Calculated properties

| compound | symmetry | theory | result | experiment |
|---|---|---|---|---|
| rhombohedral CsRhTe2 (cesium rhodium telluride) | No. 166 | r²SCAN+rVV10 | density 6.69 g/cm³; energy above competing phases 33 meV/atom; cohesive energy 3.60 eV/atom | - |
| KAgSnS3 | Pc | r²SCAN | density 3.62 g/cm³; cohesive energy 3.33 eV/atom | KAgSnS3 (orthorhombic): density 3.741 g/cm³ (calculated from X-ray cell) |
| monoclinic TaTiCaLiO6 | No. 4 | r²SCAN | density 5.53 g/cm³; energy above competing phases 13 meV/atom; cohesive energy 6.53 eV/atom | - |
| trigonal SnGe2O6 | No. 162 | r²SCAN | density 6.57 g/cm³; energy above competing phases 21 meV/atom; cohesive energy 4.93 eV/atom | - |
| cubic intermetallic Li2CdAl | No. 216 | r²SCAN | density 3.76 g/cm³; energy above competing phases 9 meV/atom; cohesive energy 2.19 eV/atom; states at Fermi level 0.24 per eV per atom | - |
| monoclinic LiAg3Ni2O6 (lithium silver nickel oxide) | No. 12 | r²SCAN+U | density 6.93 g/cm³ | - |
| hexagonal AuMo3Te3 (gold molybdenum telluride) | No. 176 | r²SCAN+rVV10 | density 8.17 g/cm³; energy above competing phases 112 meV/atom; cohesive energy 4.30 eV/atom | - |
| tetragonal BeAl2SnP4 (beryllium aluminum tin phosphide) | No. 82 | r²SCAN | density 3.13 g/cm³; energy above competing phases 9 meV/atom; cohesive energy 3.99 eV/atom | - |
| Cs2Hg3SiTe6 | C2/c | r²SCAN | density 5.71 g/cm³; energy above competing phases 11 meV/atom; cohesive energy 2.28 eV/atom | - |
| Mg2Al2Ta2O9 | P-3c1 | r²SCAN | density 6.73 g/cm³; energy above competing phases 177 meV/atom; cohesive energy 6.39 eV/atom | - |
| MgAl2SiN4 | I-42m | r²SCAN | density 3.21 g/cm³; energy above competing phases 43 meV/atom; cohesive energy 5.55 eV/atom | - |
| hexagonal AlTi3N2 (aluminum titanium nitride) | No. 194 | r²SCAN | density 4.64 g/cm³; energy above competing phases 15 meV/atom; cohesive energy 6.04 eV/atom; states at Fermi level 0.50 per eV per atom | - |